Computed values

r2SCAN+rVV10//rev-vdW-DF2 gives SiH4 on Si-terminated CoSi2(111) with 3.4 acac nm⁻² preadsorbed (1.49 nm² cell, acac: acetylacetonate) (remark: the same calculation in rev-vdW-DF2 missed its lab check on clean surfaces; the surface itself rearranges; the layer rearranges into a lower form than its reference; the layer has a lower arrangement that the search missed) a binding energy to the surface (negative if bound) of -0.18 eV. harmonic transition-state theory on RPBE//rev-vdW-DF2 predicts that N2H4* → 2 NH2* on Cp-precovered Rh(111) (1.9 Cp/nm²) (1.57 nm² cell) (remark: any barrier to entering the layer is left out) has a log10 of the reactive sticking probability at 300 °C, assuming no blocking by the layer of -5.9. r²SCAN predicts that an In atom (with a share of the trapped electrons; neighbours O at 2.24, 2.25, 2.29, 2.31 and 2.61 Å; nearest metal Ga at 3.15 Å; 1.74 Å from the defect) at an O vacancy (charge 0; the missing O was bonded to 3 In and 1 Ga; nearest metals In at 1.7 Å, In at 2.0 Å, In at 2.4 Å, Ga at 2.4 Å and Ga at 3.4 Å) in amorphous In-Ga oxide (In:Ga = 1:1) (remark: such values missed their lab check, which had only other elements; a learned potential made the glass) has a ¹¹⁵In quadrupole coupling C_Q (eQV_zz/h) of -46 MHz and a quadrupolar asymmetry parameter ηQ of 0.60. HSE06 gives a Ti-on-B substitution (TiB) in c-BN (net spin 0 μB at charge +1 and 1 μB at charge 0) (remark: from an extrapolated curve; such barriers missed their lab check, and real ones can be far lower) a classical barrier for electron capture at charge state +1 (configuration-coordinate diagram) of 1.84 eV. LC-ωPBE-D3(BJ)/SMD//B3LYP-D4 gives H2O2/F⁻-mediated oxidation of the Ge-Ge bond of GeH(GeH3)(OH)-GeH3 (cluster model for Ge) in water (3 further explicit waters, etchant at 1 mol/L, its parts already together, one-step oxidation) (remark: this method missed its lab check; ωB97M-V's barriers for Ge and SiGe are far above those from measured etch rates) a free energy of activation ΔG_act (25 °C, max. rise from reactants or any prior minimum) of 175.7 kJ/mol and a per-bond log10 TST rate (rate in s⁻¹) for 1 M preassociated etchant at T = 25 °C of -18.0. r2SCAN on r2SCAN+rVV10 geometries predicts that a C atom (bonded to O and 2 C, and to O of the surface) of intact adsorbed acetylacetone (enol) on clean hexagonal La2O3(0001) (coverage 0.83 per nm²) (remark: at best metastable, as a reacted form is lower) has a ground-state Bader charge of C of 1.01 e. PBE0-D3(BJ) on r2SCAN+rVV10 geometries predicts that the reaction Ga-O + HCl → Ga-Cl + H-O of one molecule with one Ga-O bond in glassy Ga2O3 (at one 1.84 Å bond picked for a low transition state, with the attacked Ga bonded to 4 O, and the leaving O to 3 Ga at angles of 94° and 118° to the bond) (remark: a learned potential made the glass; the molecule splits at another bond first; the attacked bond doesn't fully break) has a theoretical supercell band gap at Γ in the product state of 4.55 eV. r²SCAN gives F diffusion along the coherent interface of W(001) with TiN(001) (matched at 1:1 surface cells, rotated by 0°, TiN strained by 5.9% and 5.9%) (remark: this method missed its lab check; an idealized interface) a relative energy of substitutional F, referenced to the most stable F state there of 0.93 eV.